Simulation summary

## fluorinated monoclinic HfO2(-111) surface with 18.3 F atoms per nm², one impact of a neutral 75 eV Ar atom, incidence normal to the surface, impact site 0.1 Å from the uppermost Hf atom, passing 0.54 Å from F sitting 1.8 Å above the top and 0.10 Å from Hf sitting at the top, target at 0 K, depths relative to the host's topmost atom, positive down
r2SCAN molecular dynamics results
remark: one trajectory, not a mean
depth of the impinging particle after 0.7 fs of simulation time: -4.95 Å
depth of the impinging particle after 4.1 fs of simulation time: -4.30 Å
depth of the impinging particle after 7.5 fs of simulation time: -3.65 Å
depth of the impinging particle after 11.1 fs of simulation time: -3.01 Å
depth of the impinging particle after 13.5 fs of simulation time: -2.63 Å
depth of the impinging particle after 15.3 fs of simulation time: -2.38 Å

## anatase TiO2 (I41/amd), vacancy of Ti, net spin 0 μB at charge -2 and 1 μB at charge -3, in a metastable form at charge -2
DD-r2SCAN results
remark: one charge is never the lowest (negative U); a lower electronic state was found; such values missed their lab check
reorganization energy in charge state -2, from the optimized geometry of charge state -3: 2.32 eV

## alpha-Al2O3 (R-3c), Ta on Al's site, net spin 2 μB at charge 0 and 3 μB at charge -1
HSE06 results
remark: such energies were too low in their lab check
vertical luminescence energy for conduction-band electron capture, initial defect charge 0: 0.27 eV
vertical photoionisation energy for electron release from charge state -1: 2.47 eV
vertical emission energy for radiative capture of a hole by the defect in charge state -1: 5.65 eV
vertical optical ionization energy, hole to the valence band, initial charge state 0: 7.85 eV

## OsSi (Pm-3m), free-standing 0.94 nm diameter [111] nanowire, 28 atoms per repeat, as Os14Si14
r²SCAN results
remark: not checked against measurements
energy ΔE above the bulk crystalline phase (T = 0 K): 0.797 eV/atom
(E − E_bulk)/A at 0 K (A the nominal surface area): 2.37 J m-2

## Na2Si2O5 with an amorphous structure, reaction Si-O + HF → Si-F + H-O of one molecule with one Si-O bond, precursor state, intact molecule beside a representative 1.64 Å bond in a 130° Si–O–Si bridge, target Si bound to 4 O, departing O to 2 Si
r2SCAN+rVV10 results
remark: a learned potential made the glass; other bonds change too
Bader effective charge of the Si being attacked: 3.24 e
atoms-in-molecules (AIM) net charge of the leaving oxygen: -1.64 e
AIM charge on the fluorine atom from the reactant molecule: -0.82 e
Bader charge on the transferred H atom: 0.69 e

## a-In–Ga–Zn–O with cation ratio In:Ga:Zn = 1:2:1, Ga atom (neighbours O at 1.93, 1.94, 1.95 and 2.14 Å; H at 1.59 Å; nearest metal Zn at 2.88 Å; 1.59 Å from the defect) at an O vacancy holding one H (charge -1; as H on metal; the missing O was bonded to 1 In, 1 Ga and 1 Zn; nearest metals In at 1.6 Å, Zn at 1.9 Å, Ga at 2.1 Å, Ga at 3.1 Å and Ga at 3.3 Å)
r2SCAN ΔSCF results
remark: not checked against measurements; a learned potential made the glass; it may ionize in a larger cell; metals trap two of the electrons, and in HSE06 such forms are almost never as stable as charge +1; includes a lasting rearrangement of the glass; without the cell's charged background, about 0.2 eV higher per unit of positive charge
Ga 2p core-level binding energy shift relative to the Ga average in the defect-free film: 0.05 eV

## ruthenium(0001) carrying a quarter monolayer of oxygen in hcp hollows, (2×2), band of the Ru-O stretch of O bonded to Ru and W (one mode per cell) at the reacting site after the step WF6 → WF5* + F*, 1.0 nm² per periodic cell
rev-vdW-DF2 results
remark: the product may have lower forms
d_avg of the bonds involved in the stretching mode: 2.035 Å

## isolated Co adatom on Cu(100) with 25% Pb in the top layer
RPBE results
remark: not checked against measurements; the adatom is metastable, as it's lower once it enters or rearranges the surface; the added element's arrangement is assumed
lowest hopping diffusion barrier: 0.498 eV
adatom–substrate atom exchange barrier: 0.217 eV

## Q³ α-cristobalite SiO2(101) surface (4.9 SiOH nm⁻²), band of the bend of OH bonded to Hf and Si (the higher in wavenumber of 2 such; one mode per cell) at the reacting site after the step Hf-O-H* + InMe3 → Hf-O-InMe2* + CH4 (earlier: HfCl4 binds at O-H and loses Cl as HCl, then H2O replaces the grafted group's Cl with OH, releasing HCl (three times)), 1.6 nm² per periodic cell
r2SCAN+rVV10 results
remark: not checked against measurements; the product may have lower forms
IR intensity per cell with the field normal to the surface: 40 km/mol

## isolated Ru adatom on Mo(110) with 25% Cu in the top layer
transition-state theory on PBEsol with r2SCAN+rVV10's prefactor results
remark: not checked against measurements; the added element's arrangement is assumed; the prefactor is assumed, and may be tenfold off
adatom-surface atom exchange rate per path at 25 °C: 0.00014 s⁻¹
adatom-surface atom exchange rate per path at 100 °C: 0.24 s⁻¹
adatom-surface atom exchange rate per path at 250 °C: 1200 s⁻¹
adatom-surface atom exchange rate per path at 400 °C: 130000 s⁻¹

## monoclinic GaInO4Zn (P2/m, No. 10), Li–N defect pair (LiZn–NO), cation-ordered structure, O site coordinated by 2 Ga + 2 Zn, average distance 2.03 Å, total magnetic moment 2 μB for q = +2 and 1 μB for q = +1, metastable configuration for q = +1
DD-r2SCAN results
remark: one charge is never the lowest (negative U)
offset ΔQ of the potential energy curve minima for charge states +2 and +1: 5.38 amu^½ Å
max. atomic displacement, +2/+1: 0.63 Å

## In–O bond cleavage in In(OH)2(H2O)-OIn(OH)2(H2O) (a cluster model of In2O3) by HF2⁻ in aqueous solution, 3 additional explicit waters, etchant concentration 1 mol/L, via initial coordination of the entering group to the metal
ωB97M-V/SMD//B3LYP-D4 results
remark: this method missed its lab check; includes the metal's uptake of water; the metal may hold too few waters; forms with a further bridge, which can be much lower, were left out
Gibbs free energy of association of the separated reactants into the reactant complex at 25 °C: -63.5 kJ mol⁻¹
free energy of TS1 (forming In-F, breaking In-O) relative to isolated reactants at 25 °C: -34.3 kJ mol⁻¹
Gibbs free energy of the first intermediate (bond intact, new non-water ligand on the metal) relative to the separated reactants at 25 °C: -83.4 kJ mol⁻¹

## clean Al(100) surface after uptake of 0.8 I atoms/nm², reaction HI(g) → I(surface) + 1/2 H2(g), 1.27 nm² slab cell
RPBE//r2SCAN+rVV10 results
remark: r2SCAN+rVV10 missed its lab check
cumulative average reaction energy up to this coverage, starting from zero: -0.95 eV

## hexagonal B2Hf (P6/mmm, No. 191), H in an interstitial position (H_i), most favorable position, H 1-fold coordinated by B
r²SCAN results
lowest of the three local vibrational mode energies of H (host atoms fixed): 133 meV
H vibrational energy ħω (middle of three modes, frozen host lattice): 198 meV
highest of the three localised-mode energies of hydrogen (frozen host): 198 meV

## Cl-doped CdTe (F-43m, 9.0×10²⁰ cm⁻³, 6.25% of Te sites substituted), periodic doping, neutral charge state, lattice vectors held at pristine r2SCAN+rVV10 values, SOC off
TASK on r2SCAN geometries results
remark: not checked against measurements
Bloch character of the unfolded band at the Fermi energy: 68 %
Cl character of the band at the Fermi surface: 3.7 %
projected weight of the undoped band on the atom to be replaced, at the Fermi surface: 2.7 %

## polar orthorhombic (Pca21) HfO2 with Y on 9.38% of the cation sites and V on 9.38% of the cation sites, stress-free, one quasi-random Hf26Y3V3O64 cell, uniform polarization reversal through the tetragonal structure
r2SCAN+rVV10 results
volume per cation site (TS): 33.56 Å3
calculated bandgap energy (at the transition state): 2.45 eV

## TiN(111), with a full layer of NH in the places of the next N, reaction N-H* + Zr(NMe2)4 → N-Zr(NMe2)3* + HNMe2 (first ligand exchange), 0.93 nm² cell
r2SCAN+rVV10 results
remark: crowded by its periodic images
Bader charge on the reacting H atom in the transition state: 0.47 e
Bader charge on the reacting Zr atom in the transition state: 2.43 e

## rupture of the Si–N linkage of Si(NH2)(OH)2-N(SiH3)2, a molecular model of silicon nitride, by HF together with H3PO4 in aqueous medium, 3 additional explicit water molecules, 1 M preassociated etchant, associative pathway
PBE0-D3(BJ)/SMD//B3LYP-D4 results
remark: this method missed its lab check; probably overstates the barrier, as another protonated group would leave first; ωB97M-V's Si-N barriers are far below those from measured etch rates
activation free energy at 25 °C (largest rise from the reactants or any earlier minimum): 24.6 kJ mol⁻¹
log₁₀(k_TST/s⁻¹) per bond (25 °C, [preassociated etchant] = 1 M): 8.5

## cubic CSi (F-43m, No. 216), N on Si's site at the C core of the 30° Shockley partial, Burgers vector 1/6⟨112⟩, line along ⟨110⟩, glide plane (111), core structure: glide set, with its core atoms paired along the line, one defect per 12.3 Å of line
dielectric-dependent r2SCAN hybrid on r2SCAN geometries results
remark: the same calculation in r2SCAN missed its lab check in Si
defect–dislocation binding energy at midgap EF, q = 0 at the core and q = +1 in the bulk, positive for attraction: 1.34 eV

## cubic InP (F-43m, No. 216), Cu in an interstitial position (Cu_i), 1E20 defects/cc, defect charge +1, free-carrier scattering off
HSE06 (partly with r2SCAN force constants) + T-matrix and Boltzmann transport results
remark: the same calculation in r2SCAN missed its lab check on dopants that give free carriers; the defect's scattering is probably a little low; rough, as it relaxed to another structure than r2SCAN's; that move may be an artifact of one k-point
LTC at room temperature with the defect modelled as massless and altering only the interatomic force constants: 43.0 W/m-K

## vacancy-compensated N-doped HfO2 (monoclinic, P21/c) with 3.12% N on anion sites and 1.56% vacancies on O sites, clamping: polar-phase (111) plane at +2% biaxial strain, orientation: lowest in energy for this phase, cell: Hf32O61N2
r²SCAN results
remark: not checked against measurements
energy relative to the polar orthorhombic Pca2_1 film: -21.7 meV per formula unit

## monoclinic O2Zr (P2_1/c, No. 14), substitutional C impurity at the O site (CO), O site surrounded by 3 Zr atoms averaging 2.09 Å away, m_tot(q = +6) = 0 μB, m_tot(q = +5) = 1 μB
HSE06 results
remark: it has rearranged away from the named sites; one charge is never the lowest (negative U); an unsure charge correction; the host also self-traps holes; such energies were too low in their lab check
vertical emission energy for radiative capture of a hole by the defect in charge state +5: 0.92 eV
vertical optical ionization energy, hole to the valence band, initial charge state +6: 4.50 eV

## tetragonal O2Ru (P4_2/mnm, No. 136), C in an interstitial position (C_i), most favorable position, C 4-fold coordinated by O
r²SCAN results
remark: run without spin, though r2SCAN would give the crystal moments; rough, from a coarse k-mesh
relaxation volume: 10.3 Å3

## β-Ga2O3 (C2/m, No. 12), substitutional Cd impurity at the Ga site (CdGa), direction-averaged, octahedral Ga position, defect charge -1, N_defect = 1 x 10^20 cm^-3, carrier scattering of phonons omitted
HSE06 (partly with r2SCAN force constants) + T-matrix and Boltzmann transport results
remark: the same calculation in r2SCAN missed its lab check on dopants that give free carriers; the defect's scattering is probably a little low; probably a little high, from the phonon mesh
κL reduction at room temperature: 16 %
increase in thermal resistivity at room temperature: 11 m K/kW

## cubic Al4AsSb3 (P-43m, No. 215), substitutional Co impurity at the Al site (CoAl), chemically ordered alloy
HSE06 results
remark: not converged with the cell's size; spin-orbit coupling matters here, and is left out; less sure for a partly filled d or f shell; this method missed its lab check
trap level Et − Ev (−1/0): 0.09 eV
trap depth Ec − Et (−1/0): 1.34 eV

## a-In–Ga–Zn–O with cation ratio In:Ga:Zn = 4:1:1, O atom (bonded to 1 In, 1 Ga and 2 Zn; 2.89 Å from the defect) at an O vacancy with one H 3.2 Å away (charge -1; as H on metal; the missing O was bonded to 2 In, 1 Ga and 1 Zn; the metals nearest to the vacant site are Ga at 1.5 Å, In at 1.9 Å, In at 2.1 Å, Ga at 3.7 Å and In at 3.8 Å)
HSE06 on r2SCAN geometries results
remark: such values missed their lab check; a learned potential made the glass; it may ionize in a larger cell; metals trap two of the electrons, and in HSE06 such forms are almost never as stable as charge +1; includes a lasting rearrangement of the glass
¹⁷O quadrupolar coupling constant C_Q: -2.72 MHz

## wurtzite AlN (P6_3mc, No. 186), Ga–vacancy defect pair (GaAl–VN), charge +2, spin 1/2, about Cs symmetry, nucleus: Al with 4 N at 1.88 to 1.89 Å, 3.13 Å from the atom with the most spin
HSE06 results
remark: the isotropic part lacks core polarization
smallest-magnitude principal component of A(²⁷Al): 10.4 MHz
intermediate-magnitude principal value of the ²⁷Al hyperfine tensor: 10.4 MHz
largest-magnitude principal component of A(²⁷Al): 11.6 MHz

## amorphous gallium-zinc oxide (1:5 Ga:Zn), O atom (bonded to 4 Zn; 3.11 Å from the defect) at interstitial H (charge +1; as a hydroxyl; nearest metals Zn at 2.5 Å, Zn at 2.5 Å, Ga at 2.7 Å, Zn at 2.9 Å and Zn at 3.3 Å)
r²SCAN results
remark: not checked against measurements; a learned potential made the glass; without the cell's charged background, about 0.2 eV higher per unit of positive charge; with the core hole its sign may differ
O 1s binding energy shift in the initial-state approximation, relative to the O mean in the pristine film: 0.64 eV
initial-state chemical shift of the O 1s XPS binding energy from the same atom's defect-free value: 0.07 eV

## diamond-cubic Ge (Fd-3m), Ta on Ge's site, at the measured lattice, charge -1, spin 1, about Td symmetry, nucleus: Ge with 3 Ge at 2.44 Å and 1 Ta at 2.52 Å, 2.52 Å from the atom with the most spin, mean of 4 alike
HSE06 results
net unpaired spin inside the atomic Voronoi polyhedron: 0.050 electrons
s-orbital spin population in the atom's PAW sphere: -0.009 electrons
spin-up minus spin-down p occupation in the atom's PAW sphere: -0.019 electrons
integrated d spin density inside the atomic PAW sphere: 0.015 electrons

## cuprite (Cu2O), substitutional Cl impurity at the O site (ClO), spin magnetic moments of 1 and 0 μB in charge states 0 and -1, respectively, metastable in charge state -1
r²SCAN results
remark: it has rearranged away from the named sites; one charge is never the lowest (negative U); such values missed their lab check
full width at half maximum of the emission band at 0 K for hole capture at charge -1: 0.14 eV

## hexagonal GaN, Li–F defect pair (Li_Ga–F_i), total magnetic moment 0 μB for q = +1 and 1 μB for q = 0
HSE06 results
remark: the same atoms are lower as another defect; the spin is unsure; may be a broken-symmetry spin state; the carrier's state changes on the way, so the curve is extrapolated; the carrier changes its orbital on the way; from an extrapolated curve; such barriers missed their lab check, and real ones can be far lower
ΔEb for electron capture, q = +1 (classical, from potential energy curves along the configuration coordinate): 1.63 eV
nonradiative electron capture barrier in the Marcus approximation, charge state +1 before capture: 1.43 eV

## zinc blende GaP (F-43m, No. 216), Cd–Cd defect pair (CdGa–CdGa), charge -1, spin 1/2, about C2v symmetry, nucleus: P with 4 Ga at 2.35 to 2.36 Å, 6.61 Å from the atom with the most spin, mean of 4 alike
HSE06 results
net unpaired spin inside the atomic Voronoi polyhedron: 0.012 electrons
spin-up minus spin-down p occupation in the atom's PAW sphere: 0.008 electrons